DFT results

Task: estimate the DFT (LDA) result for As3BiMg6 in No. 8.
Answer: energy of mixing from Mg3Bi2 and Mg3As2 in the P-3m1 structure 25.72 meV/atom